Computed values

| Crystal | Case | Theory | Remark | Result |
|---|---|---|---|---|
| a-HfO₂ with an OH site density of 6.7 sites/nm² | reaction O-H* + InCp → O-In* + CpH (InCp = (cyclopentadienyl)indium) at a full inhibitor layer of (dimethylamino)trimethylsilane (bound by SiMe3(NMe2) + H* → SiC3H9* + C2H7N; 2.5 per nm²), 1.19 nm² periodic slab model | r²SCAN+rVV10 | one patch of a glass that a learned potential made | Bader charge of the reacting O atom at the transition state -1.32 e; Bader charge of the reacting H atom at the transition state 0.45 e; Bader charge of the reacting In atom at the transition state 0.79 e; Bader charge of the reacting C atom at the transition state -0.20 e |
| dried amorphous SiO2, with strained, exposed Si and 1.4 free OH per nm² | reaction O-H* + RuCp2 → O-Ru(C5H5)* + CpH (RuCp2 = bis(cyclopentadienyl)ruthenium), 1.45 nm² cell | r²SCAN+rVV10 | one patch of a glass that a learned potential made; the slab has a lower form | Bader charge of the reacting O atom at the transition state -1.56 e; Bader charge of the reacting H atom at the transition state 0.24 e; Bader charge of the reacting Ru atom at the transition state 0.80 e |
| a-Al₂O₃ with an OH site density of 7.2 sites/nm² | reaction O-[C3H9Si]* + InMe3 → O-InMe2* + [C3H9Si]Me (InMe3 = trimethylindium) at a full inhibitor layer of (dimethylamino)trimethylsilane (bound by SiMe3(NMe2) + H* → SiC3H9* + C2H7N; 2.7 per nm²), 1.11 nm² periodic slab model | r²SCAN+rVV10 | one patch of a glass that a learned potential made; the slab has a lower form | Bader charge of the reacting O atom at the transition state -1.62 e; Bader charge of the reacting Si atom at the transition state 2.95 e; Bader charge of the reacting In atom at the transition state 1.42 e; Bader charge of the reacting C atom at the transition state -0.55 e |
| hydroxylated monoclinic ZrO₂(1̄11) with 4.5 bridging OH nm⁻² | reaction O-H* + Zr(NMe2)4 → O-Zr(NMe2)3* + HNMe2 (Zr(NMe2)4 = tetrakis(dimethylamido)zirconium) at a full inhibitor layer of acetylacetone (enol) (bound by Hacac + OH* → C5H7O2* + H2O; 3.0 per nm²), 1.33 nm² periodic slab model | r²SCAN+rVV10 | the inhibitors move aside, over an unknown barrier | Bader charge of the reacting O atom at the transition state -1.28 e; Bader charge of the reacting H atom at the transition state 0.47 e; Bader charge of the reacting Zr atom at the transition state 2.39 e; Bader charge of the reacting N atom at the transition state -1.22 e |